[RPBE ΔSCF on r2SCAN+rVV10 geometries] clean Ir(111) surface, Co atom (bonded to 4 C, and to Ir of the surface) of intact adsorbed dicobalt hexacarbonyl tert-butylacetylene, 0.63 nm⁻² coverage (remark: its lab check passed, but had no case like this; partly dissociated, with a bond stretched by over 18%; its calibration, in a metal, may not carry over; at best metastable, as a reacted form is lower; less sure for a transition metal in a compound): core-level Co 2p3/2 binding energy (from the Fermi level, calibrated to one measured line) = 778.76 eV
[HSE06] interstitial hydrogen in amorphous tin zinc oxide (Sn:Zn = 1:2), mean over 9 sites having 2 Zn around them, EF set at the CBM, ½H2 as reference (remark: a learned potential made the glass; not checked against measurements; some of its traps are shallow in r2SCAN, and may ionise in a larger cell): formation energy (charge -1, counting only the hydride at -1) = 0.92 eV
[r²SCAN] a-InGaZnO (In:Ga:Zn = 10:1:1), Ga atom (bonded to 4 O; to 5 O without the defect; 3.09 Å from the defect) at interstitial H (charge -1; as a hydroxyl; nearest metals In at 2.5 Å, In at 2.6 Å, In at 2.7 Å, In at 2.7 Å and In at 3.0 Å) (remark: such values missed their lab check; a learned potential made the glass; it may ionize in a larger cell; metals trap two of the electrons, and in HSE06 such forms are almost never as stable as charge +1; includes a lasting rearrangement of the glass): quadrupole coupling C_Q of ⁷¹Ga = 13.5 MHz, field-gradient asymmetry η = 0.55
[optB88-vdW//rev-vdW-DF2] elementary step Rh(CH2CHCH2)2* + * → Rh(CH2CHCH2)* + CH2CHCH2* on Rh(100) (remark: the same calculation in rev-vdW-DF2 missed its lab check): activation barrier from the adsorbed reactant = 0.23 eV
[RPBE//rev-vdW-DF2] the reaction Al(C2H5)3I* → Al(C2H5)2I* + C2H5* on Al/Cu-terminated θ-CuAl2(101) (remark: this method puts whole depositions too far uphill; a bond is so stretched that an adsorbate may be little more than its pieces): reaction energy (each species adsorbed separately) = -0.70 eV
[r2SCAN+rVV10//rev-vdW-DF2] Co(CH2CHCH2)(CO)3* → Co(CH2CHCH2)(CO)2* + CO* on I-precovered (5.1 nm⁻²) Co/Si-terminated CoSi(100), periodic surface cell of 1.56 square nanometres (remark: the same calculation in rev-vdW-DF2 missed its lab check on clean surfaces' barriers; the slab's lower magnetic state isn't used): activation barrier from the adsorbed reactant = 1.77 eV, energy of the transition state relative to the gas-phase reactant = 1.32 eV
[rev-vdW-DF2] loss of one H atom from adsorbed CH2CC to the Al/Ru-terminated RuAl(110) surface, leaving CHCC* and H* (remark: not checked against measurements): reaction energy (each species adsorbed separately) = -0.17 eV
[HSE06 on r2SCAN geometries] a-InGaO (In:Ga = 2:1), O atom (bonded to 3 In at 2.12 to 2.18 Å), melt-quench model no. 8, without defects (remark: such values missed their lab check; a learned potential made the glass; the sign means little, as η is near 1): quadrupole coupling C_Q of ¹⁷O = -5.12 MHz
[PBEsol] polar orthorhombic (Pca21) ZrO2 with Y on 9.38% of the cation sites and V on 9.38% of the cation sites, stress-free, one quasi-random Zr26Y3V3O64 cell, uniform polarization reversal with oxygen crossing the cation planes, through Pbcm (remark: the same calculation in r2SCAN+rVV10 missed its lab check; the polar phase is strongly distorted; real films switch at far lower fields): intrinsic coercive field from the path's steepest slope (forward) = 12.0 MV/cm, intrinsic coercive field from the path's steepest slope (backward) = 8.1 MV/cm
[PBE0-D3(BJ)/SMD//B3LYP-D4] aqueous cleavage of the Zn-O bond of Zn(OH)(H2O)2-OZn(OH)(H2O)2 (a cluster model of an oxide of In, Ga, Zn or Sn, such as IGZO or ITO) by water (helped by NH3), 3 extra explicit H2O, [etchant] = 1 M, hydrolysis pathway (remark: this method missed its lab check; the metal has fewer neighbors than in many solids, so may react far more easily than its film; the metal may hold too few waters; ωB97M-V's barriers on metals are below measured ones; forms with a further bridge, which can be much lower, were left out): Gibbs energy barrier at 25 °C (largest rise from the reactants or any minimum reached first, even off the path) = 64.0 kJ/mol, log10 of the Eyring rate per bond in s⁻¹ (25 °C, 1 mol/L of etchant) = 1.6
[rev-vdW-DF2] TiCpCl3 adsorbed on Al-terminated Al3Ti(110) precovered with 2.9 CH3CH(CH2)CH3 per nm², periodic surface cell of 1.4 square nanometres (remark: the program warned about an electronic state; the search may have missed a lower arrangement of the layer): shortest bond from adsorbate Cl to surface Al = 2.49 Å, longest Ti-C bond length within the adsorbate = 2.36 Å, longest C-C bond length within the adsorbate = 1.43 Å, longest Ti-Cl bond length within the adsorbate = 2.36 Å
[HSE06 on r2SCAN geometries] GaAlAs2:Cd (P-4m2, 12.5% of Ga sites, [Cd] = 1.4×10²¹ cm⁻³), long-range-ordered alloy, regularly spaced neutral dopants, constrained to the pristine r2SCAN cell, no SO coupling (remark: not checked against measurements): energy of the conduction valley at Γ relative to the band edge (undoped host) = 0.049 eV, change on doping in the energy of the conduction valley at Γ relative to the band edge = 0.012 eV, energy of the conduction valley at 0.94 of the way from Γ to M relative to the band edge (undoped host) = 0.254 eV, change on doping in the energy of the conduction valley at 0.94 of the way from Γ to M relative to the band edge = -0.076 eV
[PBEsol] (2×1) reconstruction of clean Si(001), band of the scissor of SiH2 bonded to Si (mixed with the scissor of SiH2 bonded to Ge and Si; one mode per cell) at the reacting site after the step Si2H6(g) → Si2H5* + H* (at the two atoms of one dimer (bare Si and bare Ge)), slab model with a cell area of 2.4 nm² (remark: not checked against measurements; the product may have lower forms): infrared intensity (per cell, field normal to the surface) = 0.9 km/mol
[optB88-vdW//rev-vdW-DF2] the reaction TaF* → Ta* + F* on Al-terminated Al3Ta(110) precovered with 9.3 C per nm², 1.4 nm² cell (remark: the same calculation in rev-vdW-DF2 missed its lab check on clean surfaces' barriers; the surface itself rearranges; the layer rearranges into a lower form than its reference; the layer has a lower arrangement that the search missed; the barrier may be too high, as the path starts above the reactants' lowest state; the saddle has no imaginary mode on a rigid slab; counts from the reactant's rearranged layer; the top may be too high, as its layer is in a higher form than the reactant's; the search may have missed a lower arrangement of the layer; may include a further rebuilding of the surface; the barrier may be too low, as DFT didn't follow the whole path): reverse activation barrier from the separately adsorbed products = 2.30 eV
[HSE06] ZrHfO4 (space group Pc), strontium-on-hafnium substitution neighboring a strontium-on-hafnium substitution, polar orthorhombic phase, Hf and Zr in alternate (001) planes, charge -1, spin 1/2, about C1 symmetry, nucleus: Zr with 7 O at 2.03 to 2.38 Å, 2.11 Å from the atom with the most spin (remark: this charge is never the stable one; the sign means little, as η is near 1): quadrupole coupling eQVzz/h of ⁹¹Zr = -22.1 MHz, field-gradient asymmetry η = 0.95
[r²SCAN] a-GaZnO (Ga:Zn = 5:1), Zn atom (bonded to 5 O; 3.86 Å from the defect) at an O vacancy (charge +2; the missing O was bonded to 3 Ga; nearest metals Ga at 2.0 Å, Ga at 2.2 Å, Ga at 2.2 Å, Ga at 3.1 Å and Ga at 3.6 Å) (remark: not checked against measurements; a learned potential made the glass; without the cell's charged background, about 0.2 eV higher per unit of positive charge; with the core hole its sign may differ): initial-state Zn 1s binding-energy shift (relative to its element's mean in the defect-free film) = -0.14 eV, initial-state Zn 1s binding-energy shift (relative to the same atom without the defect) = 0.12 eV